{"formula": "LaAg2Ga2", "sg": "I4/mmm", "xc": "HSE06", "volume [Å³ per atom]": 21.3}
{"formula": "SrSeO4", "sg": "I4_1/amd", "xc": "GW (G₀W₀@HSE06)", "theoretical band gap [eV]": 7.61}
{"formula": "Ag2TiCrS4", "sg": "P2/m", "case": "on the lattice of Na2TiCrS4", "xc": "SCAN", "net magnetic moment [μB per atom]": 0.50}
{"formula": "Li2MgGeS4", "sg": "I-4", "xc": "PBEsol", "mean electronic relative permittivity": 4.552, "long-wavelength refractive index (mean over directions)": 2.134, "birefringence (extraordinary less ordinary index)": 0.058}
{"formula": "B2 RhAl", "sg": "Pm-3m", "case": "(111) plane strained biaxially by +2%", "xc": "LDA", "density of states within about 0.2 eV of the Fermi level [states/eV per atom]": 0.308, "mean Fermi velocity [10⁵ m/s]": 5.241, "energy relative to the unstrained cell [meV/atom]": 12.95, "mean in-plane stress, positive in tension [GPa]": 7.938}
{"formula": "CsRb2As", "sg": "Fm-3m", "xc": "HSE06", "theoretical band gap [eV]": 1.20}
{"formula": "AgTlSe", "sg": "Pnma", "case": "(010) plane strained biaxially by -1.6%", "xc": "PBEsol", "theoretical band gap [eV]": 0.31}
{"formula": "Ba3SrAsSbBr2", "sg": "Pm", "xc": "HSE06", "remark": "doubtful", "hole mass (harmonic mean over directions) [m_e]": 0.724}